DFT results

When the reaction HF(g) → F(surface) + 1/2 H2(g) on Mo(110), with half a layer of O in threefold hollows (2×1), after adsorbing 7.2 F per nm² (1.12 nm² cell) is calculated with r²SCAN+rVV10 (remark: this method missed its lab check; a rebuilt layer, which a real surface needn't reach), the mean energy of reaction for building up this coverage from zero is -1.23 eV.
When the reaction O(surface) + 2 HCl(g) → 2 Cl(surface) + H2O(g) on initially clean a-Al2O3 after O → 2 Cl exchange at 5.4 O sites per nm² (simulation cell with a 1.11 nm² cross-section parallel to the surface) is calculated with r²SCAN+rVV10 (remark: not checked against measurements; a rebuilt layer, which a real surface needn't reach; one patch of a glass that a learned potential made), the mean energy of reaction for building up this coverage from zero is -0.82 eV and the mean reaction energy between 2.7 nm⁻² and this coverage is -0.09 eV.
When the reaction Cl(g) → Cl(surface) on initially bare Al(111), after adsorbing 3.6 Cl per nm² (0.83 nm² cell) is calculated with RPBE//r²SCAN+rVV10 (remark: r2SCAN+rVV10 missed its lab check; a rebuilt layer, which a real surface needn't reach), the mean energy of reaction for building up this coverage from zero is -3.09 eV.
When the reaction N(surface) + 3 HBr(g) → 3 Br(surface) + NH3(g) on AlN(10-10), starting from the clean surface, with 2.2 N per nm² each exchanged for 3 Br (simulation cell with a 0.93 nm² cross-section parallel to the surface) is calculated with rev-vdW-DF2//r²SCAN+rVV10 (remark: not checked against measurements), the mean energy of reaction for building up this coverage from zero is -4.49 eV and the mean reaction energy between 1.1 nm⁻² and this coverage is -4.24 eV.
When the reaction H2O(g) → O(surface) + H2(g) on initially bare diamond(100), with symmetric dimers (2×1), after adsorbing 4.0 O per nm² (1.01 nm² cell) is calculated with rev-vdW-DF2//r²SCAN+rVV10 (remark: r2SCAN+rVV10 missed its lab check on metals; a rebuilt layer, which a real surface needn't reach; its electronic state is in doubt; r2SCAN+rVV10's magnetism here may be an artefact), the mean energy of reaction for building up this coverage from zero is -0.43 eV.
We ran r²SCAN+rVV10 on the reaction H(surface) + HBr(g) → Br(surface) + H2(g) on Br-exchanged Si(100)-(2×1):H (one H per dimer atom) with 0.8 H per nm² converted to Br (simulation cell with a 1.18 nm² cross-section parallel to the surface) (remark: this method missed its lab check on metals) and found that its mean energy of reaction for building up this coverage from zero is -0.92 eV.
We ran RPBE//r²SCAN+rVV10 on the reaction 1/2 F2(g) → F(surface) on initially bare Ge(100), with buckled dimers (p(2×2)), after adsorbing 4.7 F per nm² (1.28 nm² cell) (remark: r2SCAN+rVV10 missed its lab check on metals) and found that its mean energy of reaction for building up this coverage from zero is -3.32 eV and its mean reaction energy between 3.1 nm⁻² and this coverage is -3.28 eV.
We ran RPBE//r²SCAN+rVV10 on the reaction HCl(g) → HCl(surface, split or whole) on initially clean amorphous HfO2 after adsorption of 7.5 HCl/nm² (simulation cell with a 1.20 nm² cross-section parallel to the surface) (remark: not checked against measurements; a rebuilt layer, which a real surface needn't reach; one patch of a glass that a learned potential made) and found that its mean energy of reaction for building up this coverage from zero is -0.68 eV and its mean reaction energy between 5.0 nm⁻² and this coverage is -0.16 eV.
We ran rev-vdW-DF2//r²SCAN+rVV10 on the reaction H2S(g) → S(surface) + H2(g) on S adsorbed on clean Cu(110), coverage 5.6 nm⁻² (simulation cell with a 0.72 nm² cross-section parallel to the surface) (remark: r2SCAN+rVV10 missed its lab check) and found that its mean energy of reaction for building up this coverage from zero is -1.63 eV.
When the reaction HCl(g) → HCl(surface, split or whole) on initially bare β-Si3N4(10-10), after adsorbing 3.0 HCl per nm² (1.32 nm² cell) is calculated with (RPA+rSE)@PBEsol//r²SCAN+rVV10 (remark: not checked against measurements; a rebuilt layer, which a real surface needn't reach), the mean energy of reaction for building up this coverage from zero is -4.01 eV.
We ran RPBE//r²SCAN+rVV10 on the reaction HCl(g) → HCl(surface, split or whole) on α-cristobalite SiO2(101) with 4.9 × 10^14 cm⁻² single silanols, after adsorbing 3.7 × 10^14 cm⁻² HCl (simulation cell with a 1.63 nm² cross-section parallel to the surface) (remark: not checked against measurements) and found that its mean energy of reaction for building up this coverage from zero is -0.12 eV and its mean reaction energy between 2.5 nm⁻² and this coverage is 0.03 eV.
When the reaction H(g) → H(surface) on pristine a-InGaZnO4 after adsorption of 5.2 H/nm² (simulation cell with a 1.16 nm² cross-section parallel to the surface) is calculated with RPBE//r²SCAN+rVV10 (remark: not checked against measurements; a rebuilt layer, which a real surface needn't reach; one patch of a glass that a learned potential made), the mean energy of reaction for building up this coverage from zero is -2.70 eV.
When the reaction HCl(g) → HCl(surface, split or whole) on surface formed by adsorbing HCl on bare InP(110) at an areal density of 8.2 nm⁻² (simulation cell with a 1.47 nm² cross-section parallel to the surface) is calculated with rev-vdW-DF2//r²SCAN+rVV10 (remark: r2SCAN+rVV10 missed its lab check on metals; a rebuilt layer, which a real surface needn't reach), the mean energy of reaction for building up this coverage from zero is -1.02 eV and the mean reaction energy between 6.1 nm⁻² and this coverage is -0.59 eV.
When the reaction O(surface) + F2(g) → 2 F(surface) + 1/2 O2(g) on initially bare monoclinic ZrO2(-111), after replacing 10.5 O per nm² by 2 F each (1.33 nm² cell) is calculated with HSE06//r²SCAN+rVV10 (remark: not checked against measurements; a rebuilt layer, which a real surface needn't reach), the mean energy of reaction for building up this coverage from zero is -4.63 eV.
When the reaction O(surface) + H2S(g) → S(surface) + H2O(g) on rearranged form of bare β-Ga2O3(010), after replacing 2.9 O per nm² by S (1.37 nm² cell) is calculated with r²SCAN+rVV10 (remark: not checked against measurements), the mean energy of reaction for building up this coverage from zero is -1.24 eV and the mean reaction energy between 0.7 nm⁻² and this coverage is -1.21 eV.
When the reaction HCl(g) → HCl(surface, split or whole) on initially clean wurtzite ZnO(10-10) surface after adsorption of 0.7 HCl molecules per nm² (simulation cell with a 1.34 nm² cross-section parallel to the surface) is calculated with RPBE//r²SCAN+rVV10 (remark: not checked against measurements), the mean energy of reaction for building up this coverage from zero is -1.63 eV.
We ran rev-vdW-DF2//r²SCAN+rVV10 on the reaction 1/2 N2(g) → N(surface) on N adsorbed on clean Ir(111), coverage 15.7 nm⁻² (simulation cell with a 0.76 nm² cross-section parallel to the surface) (remark: r2SCAN+rVV10 missed its lab check; a rebuilt layer, which a real surface needn't reach) and found that its mean energy of reaction for building up this coverage from zero is 0.70 eV and its mean reaction energy between 11.8 nm⁻² and this coverage is 1.22 eV.
We ran RPBE//r²SCAN+rVV10 on the reaction H(g) → H(surface) on clean (111) surface of cubic bixbyite In2O3 following hydrogen adsorption to a coverage of 10.1 atoms/nm² (simulation cell with a 1.78 nm² cross-section parallel to the surface) (remark: not checked against measurements; a rebuilt layer, which a real surface needn't reach; electrons probably enter the slab's conduction band, so it's sensitive to the cell and method) and found that its mean energy of reaction for building up this coverage from zero is -2.56 eV.
We ran r²SCAN+rVV10 on the reaction NH2(surface) + HF(g) → F(surface) + NH3(g) on GaN(0001) (initially 0.75 ML NH2 + 0.25 ML NH3 filling the Ga top sites) with 5.7 F atoms per nm² in place of NH2 (simulation cell with a 1.05 nm² cross-section parallel to the surface) (remark: not checked against measurements; the polar slab has an unscreened field) and found that its mean energy of reaction for building up this coverage from zero is -1.02 eV and its mean reaction energy between 2.9 nm⁻² and this coverage is -0.89 eV.
We ran r²SCAN+rVV10 on the reaction H(g) → H(surface) on bare TiN(100) following hydrogen adsorption, 5.6 × 10¹⁴ cm⁻² H added (simulation cell with a 0.71 nm² cross-section parallel to the surface) (remark: not checked against measurements; a rebuilt layer, which a real surface needn't reach) and found that its mean energy of reaction for building up this coverage from zero is -2.21 eV.
We ran RPBE//r²SCAN+rVV10 on the reaction HF(g) → F(surface) + 1/2 H2(g) on F adsorbed on clean W(110), coverage 4.7 nm⁻² (simulation cell with a 0.85 nm² cross-section parallel to the surface) (remark: r2SCAN+rVV10 missed its lab check) and found that its mean energy of reaction for building up this coverage from zero is -0.80 eV.